[r2SCAN+rVV10 on rescaled rev-vdW-DF2 geometries] Mn in place of one W atom 4.4 Å below the W(110) surface (remark: the same calculation in rev-vdW-DF2 missed its lab check on pure metals): substitutional formation energy referenced to a free Mn atom and solid W = -2.87 eV
[rev-vdW-DF2] Sb in place of one Co atom 4.3 Å below the Co/Si-terminated CoSi(100) surface (remark: this method missed its lab check on pure metals; the clean slab may be magnetic; metastable, as a structure with a displaced host atom lies over 1 eV lower): energy to replace one cobalt atom with antimony, referred to gaseous SbH3 less 3/2 H2 and to ferromagnetic solid cobalt = 4.02 eV
[rev-vdW-DF2] Ni_Si in CsCl-type RuSi(110) (Ru/Si termination, site depth 2.1 Å) (remark: this method missed its lab check on pure metals): substitutional formation energy referenced to ferromagnetic solid Ni and to solid Si = 1.36 eV, solute segregation energy (zero at the corresponding site 4.2 Å deep, negative where this site is more stable) = -0.03 eV
[BEEF-vdW on rescaled rev-vdW-DF2 geometries] C substituting for one Ti atom at a depth of 4.0 Å in Al-terminated Al3Ti(110), C moves off-site on relaxation (remark: the same calculation in rev-vdW-DF2 missed its lab check on pure metals): E_sub (C from CH4(g) − 2 H2(g), Ti to Ti(s)) = 4.45 eV
[RPBE on rescaled rev-vdW-DF2 geometries] P in place of one Ru atom 4.2 Å below the Al/Ru-terminated RuAl(110) surface (remark: the same calculation in rev-vdW-DF2 missed its lab check on pure metals): substitutional incorporation energy (P source: gaseous PH3 minus 3/2 H2, Ru sink: crystalline Ru) = 1.16 eV
[r2SCAN+rVV10 on rescaled rev-vdW-DF2 geometries] B in place of one Ta atom 3.7 Å below the N-terminated ε-TaN(10-11) surface, B relaxes off the site (remark: the same calculation in rev-vdW-DF2 missed its lab check on pure metals): substitutional incorporation energy (B source: gaseous BH3 minus 3/2 H2, Ta sink: crystalline Ta) = 3.83 eV
[r2SCAN+rVV10 on rescaled rev-vdW-DF2 geometries] single Sb_Al defect 5.3 Å beneath the Al-terminated Al3Ta(110) surface (remark: the same calculation in rev-vdW-DF2 missed its lab check on pure metals): substitutional incorporation energy (Sb source: gaseous SbH3 minus 3/2 H2, Al sink: crystalline Al) = 0.13 eV
[RPBE on rescaled rev-vdW-DF2 geometries] substitutional N on the Si site 4.6 Å below the Si/Ti-terminated C54-TiSi2(131) surface, unit cell with a < b < c, N leaves the site during geometry optimization (remark: the same calculation in rev-vdW-DF2 missed its lab check on pure metals): substitutional incorporation energy (N source: gaseous NH3 minus 3/2 H2, Si sink: crystalline Si) = 2.98 eV
[rev-vdW-DF2] Ga in place of one Rh atom 3.3 Å below the Si-terminated MnP-type RhSi(011) surface, axes b < a < c (remark: this method missed its lab check on pure metals; a whole plane shifted sideways, so it may depend on the slab's size): substitutional incorporation energy (Ga source: gaseous GaH3 minus 3/2 H2, Rh sink: crystalline Rh) = 0.53 eV
[BEEF-vdW on rescaled rev-vdW-DF2 geometries] single Ru_Si defect 1.5 Å beneath the Si-terminated CoSi2(111) surface (remark: the same calculation in rev-vdW-DF2 missed its lab check on pure metals; the thin clean slab is slightly more stable with its upper planes slid): formation energy of substitutional Ru on the Si site (referenced to the elemental solids) = 0.69 eV, solute segregation energy (zero at the corresponding site 6.1 Å deep, negative where this site is more stable) = 0.32 eV
[PBEsol on r2SCAN geometries] substitutional silver on an tantalum site in a-TaN, mean of the per-site values (remark: not checked against measurements; a learned potential made the glass): substitution energy with bulk Ag and bulk Ta as reference states = 3.25 eV
[RPBE on r2SCAN geometries] substitutional phosphorus on an tantalum site in a-Ta2N, mean of the per-site values (remark: not checked against measurements; a learned potential made the glass): substitution energy with bulk P and bulk Ta as reference states = 0.97 eV